Calculated properties

With r2SCAN molecular dynamics, we obtain for one impact of a neutral 25 eV Ar atom on α-quartz SiO2(0001) with 9.7 geminal silanols per nm², after 9.7 exchanges per nm² of OH for F (incident along the normal, aimed at a point 0.1 Å from the highest Si atom, on a line that passes 0.91 Å from F 1.3 Å above the top and 0.10 Å from Si at the top, slab at 0 K, depths below the host's highest atom, negative above it) (remark: one trajectory, not a mean) a nearest-neighbor distance d<sub>NN</sub> of the projectile at 1.2 fs of 3.25 Å, a nearest-neighbor distance d<sub>NN</sub> of the projectile at 7.1 fs of 2.64 Å, a nearest-neighbor distance d<sub>NN</sub> of the projectile at 13 fs of 2.06 Å, a nearest-neighbor distance d<sub>NN</sub> of the projectile at 20.4 fs of 1.67 Å, a nearest-neighbor distance d<sub>NN</sub> of the projectile at 29.8 fs of 1.93 Å and a nearest-neighbor distance d<sub>NN</sub> of the projectile at 44.2 fs of 2.00 Å.
With HSE06 on r2SCAN geometries, we obtain for an O atom (bonded to 4 Zn; to 5 Zn without the defect; 2.86 Å from the defect) at an O vacancy holding one H (charge +1; as H on metal; the missing O was bonded to 1 Ga and 3 Zn; nearest metals Ga at 1.9 Å, Zn at 2.0 Å, Zn at 2.5 Å, Zn at 2.6 Å and Zn at 3.5 Å) in amorphous Ga-Zn-O with Ga:Zn = 1:2 (remark: such values missed their lab check; a learned potential made the glass) a ¹⁷O QCC (C_Q) of 2.59 MHz.
Calculations on a free-standing (011) film of 5 cation layers cut from polar orthorhombic (Pmn21) HfO2 (indexed on a 3.4 × 5.1 × 3.8 Å cell, at -3% biaxial strain, bare, faces named by its polarization as cut) with r2SCAN+rVV10 (remark: not checked against measurements; the film left that phase as it relaxed, and what it became depends on the search) yield a mean Bader charge of the cations in cation layer 1 from the face the polarization points toward of 2.62 e, a mean Bader charge of the cations in cation layer 2 from the face the polarization points toward of 2.65 e, a mean Bader charge of the cations in cation layer 3 from the face the polarization points toward of 2.64 e, a mean Bader charge of the cations in cation layer 4 from the face the polarization points toward of 2.65 e and a mean Bader charge of the cations in cation layer 5 from the face the polarization points toward of 2.62 e.
With HSE06 (partly with r2SCAN force constants) + T-matrix and Boltzmann transport, we obtain for Ce on Zn's site in wurtzite ZnO (space group P63mc) (charge +2, no free-carrier scattering, 1e20 defects/cm³, 300 K, relaxation-time approximation) (remark: the same calculation in r2SCAN missed its lab check on dopants that give free carriers; the defect's scattering is probably a little low) an upper cutoff frequency for 50% of the cumulative phonon thermal conductivity of 2.4 THz and a MFP at the 50% point of the phonon thermal conductivity accumulation function of 40 nm.
Calculations on interstitial-type N defect near the boundary of non-crystalline Al<sub>2</sub>O<sub>3</sub> on non-crystalline InGaZn<sub>4</sub>O<sub>7</sub> (1.7 Å into the amorphous InGaZn4O7 from interface 1, bonded to 1 Al + 2 O at charge +3, bonded to 1 O + 3 Zn at charge -1) with HSE06 (remark: one site in one model; one charge is only metastable; the glass itself may hold the carrier; this method missed its lab check) yield a 0/-1 CTL referenced to the VBM of amorphous InGaZn<sub>4</sub>O<sub>7</sub> of 2.72 eV, a CTL (0/-1) depth below the a-InGaZn<sub>4</sub>O<sub>7</sub> CBM of -0.25 eV, a 0/-1 CTL referenced to the VBM of amorphous Al<sub>2</sub>O<sub>3</sub> of 2.53 eV and a CTL (0/-1) depth below the a-Al<sub>2</sub>O<sub>3</sub> CBM of 2.91 eV.
With r²SCAN, we obtain for an In atom (bonded to 6 O; 3.67 Å from the defect) at interstitial H (charge -1; as a hydroxyl; nearest metals Ga at 2.5 Å, Ga at 2.6 Å, In at 2.8 Å, Ga at 2.8 Å and Ga at 3.6 Å) in amorphous In-Ga-Zn-O (In:Ga:Zn = 1:4:1) (remark: not checked against measurements; a learned potential made the glass; metals trap two of the electrons, and in HSE06 such forms are almost never as stable as charge +1; without the cell's charged background, about 0.2 eV higher per unit of positive charge; with the core hole its sign may differ) an In 1s XPS binding energy shift (initial-state approximation) referenced to the mean of all In sites in the defect-free film of -0.10 eV and a change in the atom's initial-state In 1s binding energy on introducing the defect of 0.00 eV.
With HSE06 on r2SCAN geometries, we obtain for a Ga atom (bonded to 4 O; 3.59 Å from the defect) at interstitial H (charge -1; as H on metal; nearest metals Zn at 1.7 Å, Zn at 1.8 Å, Zn at 2.8 Å, Zn at 3.3 Å and Zn at 3.4 Å) in amorphous Ga-Zn-O with Ga:Zn = 1:5 (remark: such values missed their lab check; a learned potential made the glass; usually not the lowest form at this charge) a C_Q(⁷¹Ga) of 8.1 MHz.
Calculations on a Ga atom (with a share of the trapped electrons; neighbours O at 1.87, 1.89 and 1.96 Å; nearest metal Ga at 2.49 Å; 1.41 Å from the defect) at an O vacancy (charge 0; the missing O was bonded to 2 Ga; nearest metals Ga at 1.4 Å, Ga at 1.6 Å, Ga at 2.7 Å, Ga at 3.6 Å and Ga at 3.6 Å) in glassy Ga<sub>2</sub>O<sub>3</sub> with LAK ΔSCF on r2SCAN geometries (remark: not checked against measurements; a learned potential made the glass) yield a ΔBE(Ga 2p) relative to the Ga mean in the defect-free film of -0.10 eV.
With LAK ΔSCF on r2SCAN geometries, we obtain for a Ga atom (neighbours O at 1.85, 1.86 and 1.87 Å; H at 1.56 Å; nearest metal In at 3.12 Å; 1.56 Å from the defect) at interstitial H (charge -1; as H on metal; nearest metals Ga at 1.6 Å, Zn at 2.6 Å, Ga at 2.8 Å, Zn at 2.9 Å and In at 3.0 Å) in amorphous In-Ga-Zn-O (In:Ga:Zn = 1:2:1) (remark: not checked against measurements; a learned potential made the glass; usually not the lowest form at this charge; includes a lasting rearrangement of the glass; without the cell's charged background, about 0.2 eV higher per unit of positive charge) a ΔBE(Ga 2p) relative to the Ga mean in the defect-free film of -0.62 eV.
Calculations on Ni migration by the vacancy mechanism in RhAl (space group Pm-3m) (on Rh's site, paired with a vacancy of Rh) with optB86b-vdW on r2SCAN geometries (remark: the same calculation in r2SCAN missed its lab check; an upper bound) yield an activation energy of diffusion at a fixed vacancy concentration of 3.21 eV.
With r²SCAN, we obtain for brittle cleavage along a (100) sheet of O solutes occupying N lattice sites in TiN (space group Fm-3m) (2.79 O per nm² or 1 per 4 primitive cells of the plane, neutral cell, cut between atomic planes 2.12 Å apart, with Ti and N outermost on both sides) (remark: not checked against measurements) a change in relaxed cleavage energy per oxygen atom (energy of segregation from the crystal to the cleaved surface, negative means embrittlement) of -0.31 eV, a relative change in relaxed work of separation with respect to the pure crystal of -4.6 % and a Griffith work of fracture after relaxation (both fracture surfaces together) of 2.82 J/m^2.
Calculations on copper thermal ALD on Cu(111), metal precursor [CuI]3, co-reactant H<sub>2</sub>O (doses: 10 Pa for 2 s then 100 Pa for 10 s, with 5 s purges) with a mean-field microkinetic model on optB88-vdW//rev-vdW-DF2 (worse than guessing on published processes) (remark: this model missed its lab check; growth may be false or begin too cold, as the functionals may put it too far downhill; no growth of Cu) yield a net GPC (Cu, 100 °C) of 0.00 atoms/nm² and a net GPC (Cu, 200 °C) of 0.00 atoms/nm².
With r2SCAN+rVV10, we obtain for a C atom (in a molecule with no bond to the surface; bonded to H, 2 C and Hf; one of 10 alike) of intact adsorbed HfCp2Cl2 on β-Si<sub>3</sub>N<sub>4</sub>(0001) slab terminated by 6.0 NH<sub>2</sub> and 6.0 NH per square nanometer of surface (coverage 0.67 per nm²) a length of the C–H bond of 1.08 Å, a minimum C–C bond length of 1.41 Å, a longest C–C bond length of 1.42 Å, a length of the C–Hf bond of 2.49 Å and a height above the topmost non-hydrogen atom of the adsorbate-free surface of 2.7 Å.
With G0W0@ωB97X-D3(BJ)//ωB97X-D3(BJ), we obtain for gaseous Ru(PMe3) (name: (trimethylphosphine)ruthenium) (remark: not checked against measurements) a binding energy of the occupied level numbered 13 from the HOMO, degenerate sets counted once of 17.5 eV, a binding energy of the occupied level numbered 14 from the HOMO, degenerate sets counted once of 22.2 eV and a binding energy of the occupied level numbered 15 from the HOMO, degenerate sets counted once of 24.0 eV.
Calculations on Cd on Ga's site next to interstitial H in zinc-blende GaP (space group F-43m) (charge -1, spin 1/2, about C3v symmetry, nucleus: P with 1 H at 1.51 Å, 3 Ga at 2.35 to 2.36 Å and 1 Cd at 2.68 Å, 1.51 Å from the atom with the most spin) with r2SCAN on HSE06 geometries (remark: this charge is never the stable one; the isotropic part lacks core polarization) yield a ³¹P isotropic hyperfine interaction a<sub>iso</sub> of -64.2 MHz and a b(³¹P) (A∥ = a + 2b) of 10.7 MHz.
With binary-encounter-Bethe (BEB) theory on G0W0 levels//ωB97X-D3(BJ), we obtain for gaseous SbClBr (name: bromochloroantimony) (remark: not checked against measurements) a total cross section for ionization by electron impact at 10 eV of 0.245 Å², a total cross section for ionization by electron impact at 12 eV of 0.932 Å², a total cross section for ionization by electron impact at 15 eV of 3.15 Å², a total cross section for ionization by electron impact at 20 eV of 6.40 Å², a total cross section for ionization by electron impact at 30 eV of 10.2 Å² and a total cross section for ionization by electron impact at 50 eV of 12.5 Å².
Calculations on the point defect V<sub>O</sub> in InGaZnO<sub>4</sub> (space group P2/m) (Ga and Zn ordered in rows, charge +1, spin 1/2, on the O site with 3 In and 1 Zn at a mean 2.12 Å, about Cs symmetry) with PBEsol on HSE06 geometries (remark: this charge is never the stable one) yield a total net spin on gallium atoms of 0.04 electrons, a total net spin on indium atoms of 0.34 electrons, a total net spin on oxygen atoms of 0.53 electrons and a total net spin on zinc atoms of 0.10 electrons.
Calculations on an O atom (bonded to 3 In and 1 Ga; to 2 In and 1 Ga without the defect; 3.84 Å from the defect) at interstitial H (charge -1; as a hydroxyl; nearest metals In at 2.4 Å, Ga at 2.6 Å, In at 2.8 Å, Ga at 3.1 Å and Ga at 3.3 Å) in amorphous In-Ga-O with In:Ga = 1:1 with r²SCAN (remark: such values missed their lab check; a learned potential made the glass; metals trap two of the electrons, and in HSE06 such forms are almost never as stable as charge +1) yield a ¹⁷O QCC (C_Q) of 2.73 MHz and an EFG asymmetry parameter η of 0.17.
With r²SCAN, we obtain for an O atom (of a hydroxyl; neighbours In at 2.09 Å (which has 7 O), In at 2.19 Å (6 O), In at 2.36 Å (6 O); H at 1.006 Å; 1.01 Å from the defect) at interstitial H (charge +1; as a hydroxyl; nearest metals In at 2.3 Å, In at 2.5 Å, In at 2.8 Å, In at 2.8 Å and In at 2.8 Å) in amorphous In-Ga-O with In:Ga = 2:1 (remark: not checked against measurements; a learned potential made the glass; without the cell's charged background, about 0.2 eV higher per unit of positive charge; with the core hole its sign may differ) an O 1s XPS binding energy shift (initial-state approximation) referenced to the mean of all O sites in the defect-free film of 0.30 eV and a change in the atom's initial-state O 1s binding energy on introducing the defect of 0.68 eV.
With LAK on r2SCAN geometries, we obtain for an In atom (bonded to 6 O; 3.35 Å from the defect) at an O vacancy (charge 0; the missing O was bonded to 1 In and 2 Ga; nearest metals Ga at 1.5 Å, In at 1.5 Å, Ga at 2.5 Å, Ga at 3.3 Å and In at 3.4 Å) in amorphous In-Ga-O with In:Ga = 1:2 (remark: such values missed their lab check, which had only other elements; a learned potential made the glass) a quadrupole coupling constant C_Q of ¹¹⁵In of 218 MHz.
Calculations on wurtzite-type AlN with iron substituted on 4.17% of the cation sites (stress-free, one quasi-random Al46Fe2N48 cell, uniform polarization reversal through the layered hexagonal structure) with r2SCAN+rVV10 yield an average volume per cation in the transition-state structure of 19.71 Å³, a transition-state c/a ratio of 1.305 and a theoretical VBM–CBM gap (at the transition state) of 1.35 eV.
With PBE0-D4//rev-vdW-DF2, we obtain for gaseous ZnC7H16O in the saturated vapor over solid Zn4(OCH2tBu)4(Et)4 (molecular crystal, space group P42/n, 2 formula units per primitive cell) (remark: the same calculation in rev-vdW-DF2 missed its lab check on differences between like compounds; melting and decomposition are ignored; this method overstates metal-organics' vapor pressures, on average over tenfold; a very soft mode may overstate the entropy and pressure) a vapour-phase mole fraction at the temperature where the vapour pressure reaches 1 Torr of 0.011.
Calculations on SiHCl<sub>3</sub> on an initially clean (110) surface of GaAs (coverage 0.74 per nm², intact) with r2SCAN+rVV10 (remark: at best metastable, as a reacted form is lower in r2SCAN+rVV10) yield a slab deformation energy of 0.02 eV, an energy cost of distorting the adsorbate from its free geometry to its adsorbed geometry of 0.01 eV, an E<sub>int</sub> between the deformed adsorbate and surface of -0.52 eV, a nonlocal dispersion component of E<sub>ads</sub> of -0.30 eV, a zero-point energy change upon adsorption (ΔZPE) of 0.01 eV and a highest normal-mode wavenumber of the adsorbate in the harmonic approximation of 2322 cm-1.
Calculations on a surface Zr atom (bonded to 6 O, and to O of the adsorbate; 1.1 Å below the adsorbate-free surface's top heavy atom) beside reacted acetylacetone (enol) (split into C5H7O2 (on Zr) and H (on O)) on hydroxylated monoclinic ZrO2(001), with 7.5 bridging OH per nm² (coverage 0.93 per nm²) with PBEsol ΔSCF on r2SCAN+rVV10 geometries (remark: its lab check passed, but had no case like this; its calibration, in a metal, may not carry over; other products may be lower; less sure for a transition metal in a compound) yield a BE(Zr 3d5/2) relative to E<sub>vac</sub> of the surface prior to adsorption (single-line experimental calibration) of 186.51 eV.
Calculations on gaseous ZnCl(iPr-amd) (name: chloro(N,N'-diisopropylacetamidinato)zinc) with binary-encounter-Bethe (BEB) theory on G0W0 levels//ωB97X-D3(BJ) (remark: not checked against measurements) yield an electron-impact ionization rate constant (Maxwellian EEDF, T<sub>e</sub> = 2 eV) of 7.9e-16 m³/s, an electron-impact ionization rate constant (Maxwellian EEDF, T<sub>e</sub> = 3 eV) of 6.2e-15 m³/s, an electron-impact ionization rate constant (Maxwellian EEDF, T<sub>e</sub> = 5 eV) of 4.1e-14 m³/s and an electron-impact ionization rate constant (Maxwellian EEDF, T<sub>e</sub> = 10 eV) of 2.2e-13 m³/s.
Calculations on gaseous MoOCl(OtBu) (name: (tert-butoxo)chlorooxomolybdenum) with G0W0@ωB97X-D3(BJ)//ωB97X-D3(BJ) (remark: not checked against measurements) yield a binding energy of the occupied level numbered 25 from the HOMO, degenerate sets counted once of 23.0 eV, a binding energy of the occupied level numbered 26 from the HOMO, degenerate sets counted once of 24.0 eV, a binding energy of the occupied level numbered 27 from the HOMO, degenerate sets counted once of 25.3 eV, a binding energy of the occupied level numbered 28 from the HOMO, degenerate sets counted once of 28.0 eV and a binding energy of the occupied level numbered 29 from the HOMO, degenerate sets counted once of 30.8 eV.
With HSE06, we obtain for Mg on Al's site in InAlP2 (space group P-4m2) (with the pure elements as reservoirs) (remark: not checked against measurements) a defect formation energy with E<sub>F</sub> halfway between the VBM and CBM of 0.38 eV, a lowest-formation-energy charge state at midgap of -1 e, a formation energy (charge 0, Fermi level at VBM) of 1.35 eV and a formation energy (charge -1, Fermi level at VBM) of 1.51 eV.
With optB88-vdW//rev-vdW-DF2, we obtain for cyclo[C(O)CCH<sub>2</sub>CH<sub>2</sub>CHCCH<sub>2</sub>CH<sub>2</sub>]* + O* → cyclo[C(O)CCHCH<sub>2</sub>CHCCH<sub>2</sub>CH<sub>2</sub>]* + OH* on Pt(111) (remark: not checked against measurements) a reaction energy at infinite separation of the adsorbed species of -0.42 eV.
With CCSD(T)//ωB97X-D3(BJ), we obtain for the gas-phase protolysis TiH2CpCl + H2 → TiH3Cp + HCl (remark: the same calculation in ωB97M-V missed its lab check on transition metals' reaction enthalpies) a ΔH of reaction at 298 K of 211.8 kJ/mol.
With RPBE//r2SCAN+rVV10, we obtain for initially unpassivated niobium (110) surface with fluorine adsorbed to an areal density of 9.8 atoms/nm² (0.92 nm² cell) (remark: r2SCAN+rVV10 missed its lab check on level shifts) a WF of 4.40 eV and a work function shift with respect to the unmodified surface of 0.02 eV.
With rev-vdW-DF2, we obtain for the reaction Rh(hfac)(CO)2* + O* → Rh(CF3C(O)CC(CF3)O)(CO)2* + OH* on Rh(100) (hfac: hexafluoroacetylacetonate) (remark: this method puts whole depositions too far uphill) a reaction energy at infinite separation of the adsorbed species of 0.28 eV.
Calculations on a C atom (in a molecule with no bond to the surface; bonded to 3 H and C; one of 3 alike) of intact adsorbed (3-aminopropyl)triethoxysilane on hydroxylated α-Al2O3(0001), with 15.3 bridging OH per nm² (coverage 0.73 per nm²) with PBEsol ΔSCF on r2SCAN+rVV10 geometries (remark: not checked against measurements) yield a core-level C 1s binding-energy shift (relative to C bonded to 3 H and C in gaseous APTES) of -0.32 eV.